DFT results

formula	space group	case	functional	remark	result
CuAu-I ordered InGaAs2	-	Pd replacing Ga, net spin 1 μB at charge 0 and 0 μB at charge -1	DD-r2SCAN	-	mass-weighted atomic displacement between the relaxed 0 and -1 charge states 3.83 amu^½ Å; largest shift in atomic position between the relaxed 0 and -1 charge states 0.23 Å
m-HfO2	-	H at an interstitial site paired with Ca replacing Hf, charge 0, spin 1/2, about C1 symmetry, nucleus: O with 1 H at 1.78 Å, 2 Hf at 2.02 to 2.07 Å and 1 Ca at 2.24 Å, 2.76 Å from the atom with the most spin	DFT-HSE06	this charge is never the stable one	¹⁷O HFC principal value Aii (lowest in magnitude) -0.60 MHz; intermediate-magnitude principal value of the ¹⁷O hyperfine tensor -0.73 MHz; ¹⁷O HFC principal value Aii (greatest in magnitude) -10.8 MHz; core contribution to the ¹⁷O Fermi contact term 2.60 MHz
amorphous oxide with a metal composition of In:Ga:Zn = 1:4:1	-	Ga atom (bonded to 5 O; 3.30 Å from the defect) at interstitial H (charge -1; as a hydroxyl; nearest metals Ga at 2.4 Å, In at 2.7 Å, Ga at 3.0 Å, Ga at 3.3 Å and Ga at 3.4 Å)	DFT-r2SCAN	such values missed their lab check; a learned potential made the glass; metals trap two of the electrons, and in HSE06 such forms are almost never as stable as charge +1; includes a lasting rearrangement of the glass	⁷¹Ga quadrupolar coupling constant C_Q -14.7 MHz; quadrupolar asymmetry 0.49
GeO2 on (001) germanium	-	Ge atom (bonded to 4 Ge at 2.45 to 2.46 Å; 8.4 Å into the Ge from the interface) in a stack	r2SCAN ΔSCF on HSE06 geometries	atoms' shifts narrowly missed their lab check; one small model of the interface	ΔBE(Ge 2p) vs. the mean in the Ge interior 0.00 eV
aqueous cleavage of the Si-O bond of Si(OH)2-O in the ring Si(OH)2O(SiH2O)2 (a cluster model of strained SiO2) by H3PO4 with H3O⁺	-	3 further explicit waters, etchant at 1 mol/L, its parts already together, associative path	PBE0-D3(BJ)/SMD//B3LYP-D4	this method missed its lab check; the change with temperature is unreliable	log10 of the per-bond transition state theory rate in s⁻¹ at 80 °C with 1 M preformed etchant complex 1.5; log10 of the per-bond transition state theory rate in s⁻¹ at 160 °C with 1 M preformed etchant complex 1.6
S_O near the a-Al2O3/monolayer MoS2 interface	-	3.6 Å into the amorphous Al2O3 from interface 1, at a site bonded to 3 Al	HSE06+D3(BJ)	one site in one model; includes a wider rearrangement of the stack; not converged with the cell's size; this method missed its lab check	+2/0 transition energy above the valence-band top of single-layer MoS2 0.81 eV; EC − ε(+2/0) for monolayer MoS2 1.31 eV; thermodynamic transition level ε(+2/0) relative to the valence band maximum of amorphous Al2O3 1.51 eV; CTL (+2/0) depth below the a-Al2O3 CBM 3.93 eV
theta-Al2O3	C2/m	Sb migration by the interstitial mechanism, path: the lowest for long-range travel along one line, charge -1	DFT-r2SCAN	not checked against measurements	migration energy barrier 0.32 eV; pressure derivative of the migration barrier, dE_m/dP 3.4 Å3; rate of change of the diffusion barrier with equibiaxial tensile strain in the (001) plane -7 meV/%; strain derivative of the migration barrier for uniaxial stress along [100] (tensile strain positive) -3 meV/%
a-InGaZnO4 (cooling rate 3 K/ps)	-	O atom (neighbours Ga at 1.85 Å (which has 4 O), Ga at 1.90 Å (3 O), In at 2.16 Å (5 O); 2.93 Å from the defect) at an O vacancy (charge 0; the missing O was bonded to 1 In, 1 Ga and 1 Zn; nearest metals Ga at 1.6 Å, Zn at 1.6 Å, In at 1.9 Å, Ga at 3.5 Å and Ga at 3.6 Å)	r2SCAN with a full core hole	such values missed their lab check; a learned potential made the glass	defect-induced shift of the same atom's O K-edge onset -0.47 eV; E_centroid(with defect) − E_centroid(without defect) for the same atom's O K-edge absorption 0.15 eV
the gas-phase dissociative electron attachment e⁻ + NbF4(OtBu) → NbF3(OtBu) + F⁻	-	-	B2GP-PLYP-D3(BJ)//ωB97X-D3(BJ)	not checked against measurements	thermodynamic threshold (T = 0 K) 2.10 eV
MoP	#187	vacancy-mediated migration of Sn, on Mo's site, paired with a vacancy of Mo	RPBE on r2SCAN geometries	the same calculation in r2SCAN missed its lab check; a structure wasn't relaxed in its final electronic state; an upper bound	diffusion activation energy at constant vacancy concentration 3.11 eV
H/NiSi(111) (Ni/Si termination, I precoverage 5.2 nm⁻²)	-	1.16 nm² cell	RPBE//rev-vdW-DF2	the same calculation in rev-vdW-DF2 missed its lab check on clean surfaces	ΔEf (vs. H2(g)) 0.04 eV; change in adsorption energy relative to the clean surface (positive = weaker binding) 0.57 eV
surface obtained by adding 13.5 F atoms per nm² to pristine Si(100) with tilted dimers in p(2×2) order	-	one impact of a neutral 25 eV H atom, incident along the normal, aimed at a point 0.1 Å from the highest Si atom, on a line that passes 1.30 Å from F 0.8 Å above the top and 1.50 Å from F 0.6 Å above the top, slab at 0 K, at the moment of the greatest force on the projectile	RPBE on r2SCAN geometries	not checked against measurements; the pseudopotentials make the closest collision's repulsion too low; one trajectory, not a mean	PE vs. resting slab + distant projectile 24.37 eV
wurtzite AlN	P63mc	Zn on Al's site next to a vacancy of Al, net spin 2 μB at charge -2 and 1 μB at charge -3, in a metastable form at charge -3	DD-r2SCAN	the pair isn't bound at some charges; such values missed their lab check	ΔE_rel at q = -2, initial geometry q = -3 0.79 eV; Huang–Rhys S of the final charge state -2 after a vertical transition at the geometry of charge state -3 11; effective phonon frequency ħΩ for charge state -2 in the -2/-3 configuration coordinate diagram 61 meV; ΔE_rel at q = -3, initial geometry q = -2 0.85 eV; Huang–Rhys S of the final charge state -3 after a vertical transition at the geometry of charge state -2 12; effective phonon frequency ħΩ for charge state -3 in the -2/-3 configuration coordinate diagram 67 meV
Nb	#229	vacancy-mediated migration of Ag, on Nb's site, paired with a vacancy of Nb	PBEsol on r2SCAN geometries	the same calculation in r2SCAN missed its lab check on differences between solutes	Ea for diffusion, equilibrium cv 3.56 eV; diffusion activation energy at constant vacancy concentration 0.71 eV
tetragonal BaTiO3	P4mm	interstitial K, with the pure elements as reservoirs	r2SCAN with HSE06 band edges	the perfect host is probably unstable at 0 K; a lower state may be missing; not checked against measurements	formation energy (EF = Eg/2) 4.78 eV; equilibrium charge state for a mid-gap Fermi level 1 e
hydrolysis of the Si–F bond in Si(SiH3)3–F (a cluster model of halogen-etched silicon) in aqueous solution	-	1 further explicit water, in pure water, direct path with no adduct	LC-ωPBE-D3(BJ)/SMD//B3LYP-D4	this method missed its lab check	Gibbs free energy barrier at 25 °C (largest rise from the reactants or any preceding minimum) 101.9 kJ mol⁻¹; log10 of the Eyring rate constant per bond (s⁻¹) in pure water at 25 °C -5.1
indium gallium oxide (amorphous, 1 In per 5 Ga)	-	O atom (bonded to 1 In and 2 Ga; 2.55 Å from the defect) at an O vacancy with one H 2.2 Å away (charge -1; as H on metal; the missing O was bonded to 3 Ga; the metals nearest to the vacant site are Ga at 1.5 Å, Ga at 1.6 Å, Ga at 2.2 Å, In at 3.2 Å and Ga at 3.4 Å)	HSE06 on r2SCAN geometries	such values missed their lab check; a learned potential made the glass; metals trap two of the electrons, and in HSE06 such forms are almost never as stable as charge +1	C_Q (e²qQ/h) of ¹⁷O 5.05 MHz
bare Pt(111)	-	ordered monolayer of the phosphonic acid C18H39O3P (R-PO(OH)2 → RPO3* + H2, R = octadecyl), 4.28 molecules per nm², 2 per cell	rev-vdW-DF2	this kind of calculation missed its lab check	molecular layer thickness, taken as the vertical distance from the uncoated surface's top atom to the layer's top atom, H not counted 20.1 Å
the reaction CH3OH* → CH3* + OH* on Ru(0001) precovered with 1.3 dmpd per nm²	-	1.59 nm² cell, dmpd: 2,4-dimethylpentadienyl	r2SCAN+rVV10//rev-vdW-DF2	not checked against measurements	reaction energy with each species adsorbed separately -0.87 eV
indium gallium oxide (amorphous, 3 In per 1 Ga)	-	In atom (bonded to 5 O; 2.85 Å from the defect) at interstitial H (charge -1; as a hydroxyl; nearest metals In at 2.6 Å, In at 2.6 Å, In at 2.9 Å, In at 3.2 Å and In at 3.5 Å)	LAK on r2SCAN geometries	such values missed their lab check, which had only other elements; a learned potential made the glass; metals trap two of the electrons, and in HSE06 such forms are almost never as stable as charge +1; the sign means little, as η is near 1	¹¹⁵In quadrupolar coupling constant C_Q 244 MHz
CH3CH2I* → CH2CH2I* + H* on Rh(111) at an hfac precoverage of 1.3 nm⁻²	-	1.57 nm² cell, hfac: hexafluoroacetylacetonate	harmonic transition-state theory on RPBE//rev-vdW-DF2	any barrier to entering the layer is left out; further bonds break past the saddle	log10 of the reactive sticking probability at 300 °C, assuming no blocking by the layer -8.4
one N atom on free-standing graphene with a divacancy whose 4 rim atoms each carry one H	-	-	r2SCAN+rVV10	an electronic state is unsure; a trap on the path costs more to leave; assumes that the spin changes freely	zero-point correction to the translocation barrier relative to the initial adsorption site -0.05 eV
NH2/NH-terminated β-Si3N4(0001) with 6.0 NH2 nm⁻² and 6.0 NH nm⁻²	-	surface N atom (bonded to H and Si, and to Si of the adsorbate; accepting an H bond from N, donating an H bond to N; level with the adsorbate-free surface's top heavy atom) beside the adsorbed product of the step N-SiH(NMe2)2* + H → N-SiH(NMe2)* + HNMe2 (earlier: SiH(NMe2)3 binds at N-H and loses NMe2 as HNMe2), coverage 0.67 per nm²	HSE06 ΔSCF on r2SCAN+rVV10 geometries	its lab check passed, but had no case like this; the product may have lower forms	N 1s core ionization energy (relative to the vacuum level of the surface with no adsorbate, calibrated using one experimental peak) 401.34 eV; N 1s binding energy shift relative to the substrate peak 0.90 eV
uncovered Ni(110) substrate	-	recoil ejection of Ni from the surface, kick along the outward normal to the Ni atom, which has 7 Ni-Ni bonds to the surface and is outermost, 0.68 nm² cell at 0 K, one trajectory after a recoil of 5.728 eV	r2SCAN molecular dynamics	-	Ni rise (t = 13.68 fs) 0.58 Å; Ni rise (t = 25.4 fs) 1.02 Å; Ni rise (t = 41.56 fs) 1.55 Å; Ni rise (t = 60.96 fs) 2.08 Å; Ni rise (t = 80.51 fs) 2.53 Å; Ni rise (t = 109.64 fs) 3.06 Å